| formula | space group | case | method | volume [Å³/atom] |
|---|---|---|---|---|
| naquite (iron monosilicide) | - | - | DFT-PBEsol | 10.7 |
| trigonal Co₉Cu₅ intermetallic | P3m1 | - | DFT-PBEsol | 10.7 |
| TiNbW2Co8 | P3m1 | +2.25% biaxial strain in the (11-20) plane | PET-OMat-S (machine-learned potential) | 12.6 |
| tetragonal ordered Sn₀.₇₅Si₀.₂₅ | P4̄m2 | - | DFT-PBEsol | 30.7 |